{"compound": "Sr2BeUS5", "space_group": "Cmc21", "method": "r2SCAN meta-GGA", "mean Bader charge (Sr) [e]": 1.56, "mean Bader charge (Be) [e]": 1.67, "mean Bader charge (U) [e]": 2.09, "mean Bader charge (S) [e]": -1.37}
{"compound": "Pt4NiMg5", "space_group": "P4/mmm", "method": "r2SCAN meta-GGA", "mean Bader charge (Mg) [e]": 1.61, "mean Bader charge (Ni) [e]": -1.45, "mean Bader charge (Pt) [e]": -1.65}
{"compound": "GaBiSeO6", "space_group": "P-31c", "method": "r2SCAN meta-GGA", "mean Bader charge (Bi) [e]": 2.13, "mean Bader charge (Ga) [e]": 2.02, "mean Bader charge (Se) [e]": 2.90, "mean Bader charge (O) [e]": -1.18}
{"compound": "BaMg2In4Al", "space_group": "R-3m", "method": "r2SCAN meta-GGA", "mean Bader charge (Ba) [e]": 1.21, "mean Bader charge (Mg) [e]": 1.33, "mean Bader charge (In) [e]": -1.01, "mean Bader charge (Al) [e]": 0.16}
{"compound": "thallium lead iodide", "space_group": "Cmcm", "method": "r2SCAN+rVV10", "mean Bader charge (Tl) [e]": 0.63, "mean Bader charge (Pb) [e]": 1.01, "mean Bader charge (I) [e]": -0.55}
{"compound": "Zn3AuRhNiZr3", "space_group": "P-6", "method": "r2SCAN meta-GGA", "mean Bader charge (Zr) [e]": 1.60, "mean Bader charge (Ni) [e]": -1.30, "mean Bader charge (Rh) [e]": -1.69, "mean Bader charge (Au) [e]": -1.28, "mean Bader charge (Zn) [e]": -0.17}
{"compound": "AlZnMg", "space_group": "Pnma", "method": "r2SCAN meta-GGA", "mean Bader charge (Mg) [e]": 1.55, "mean Bader charge (Zn) [e]": -2.10, "mean Bader charge (Al) [e]": 0.56}
{"compound": "Ga8RhMg2", "space_group": "P4/mmm", "method": "r2SCAN meta-GGA", "mean Bader charge (Mg) [e]": 1.60, "mean Bader charge (Rh) [e]": -1.02, "mean Bader charge (Ga) [e]": -0.27}
{"compound": "LuCmV2O8", "space_group": "I-4m2", "method": "r2SCAN meta-GGA", "mean Bader charge (Lu) [e]": 2.30, "mean Bader charge (Cm) [e]": 2.22, "mean Bader charge (V) [e]": 2.26, "mean Bader charge (O) [e]": -1.13}
{"compound": "Al10Ir2Y", "space_group": "Cmcm", "method": "r2SCAN meta-GGA", "mean Bader charge (Y) [e]": 1.57, "mean Bader charge (Ir) [e]": -5.77, "mean Bader charge (Al) [e]": 1.00}
{"compound": "Al3Rh2Mg", "space_group": "Cmcm", "method": "r2SCAN meta-GGA", "mean Bader charge (Mg) [e]": 1.50, "mean Bader charge (Rh) [e]": -3.29, "mean Bader charge (Al) [e]": 1.70}
{"compound": "Ga4Ir3Ru", "space_group": "Pmmm", "method": "r2SCAN meta-GGA", "mean Bader charge (Ru) [e]": -0.54, "mean Bader charge (Ir) [e]": -0.91, "mean Bader charge (Ga) [e]": 0.82}
{"compound": "strontium orthoborate", "space_group": "C2/m", "method": "r2SCAN meta-GGA", "mean Bader charge (Sr) [e]": 1.63, "mean Bader charge (B) [e]": 2.39, "mean Bader charge (O) [e]": -1.61}
{"compound": "Ni5B2", "space_group": "C2/c", "method": "r2SCAN meta-GGA", "mean Bader charge (Ni) [e]": 0.09, "mean Bader charge (B) [e]": -0.23}
{"compound": "Ir2BaGe2", "space_group": "P2_1/c", "method": "r2SCAN meta-GGA", "mean Bader charge (Ba) [e]": 1.35, "mean Bader charge (Ir) [e]": -0.95, "mean Bader charge (Ge) [e]": 0.27}
{"compound": "SeIBr", "space_group": "Cm", "method": "r2SCAN+rVV10", "mean Bader charge (Se) [e]": 0.18, "mean Bader charge (I) [e]": 0.12, "mean Bader charge (Br) [e]": -0.30}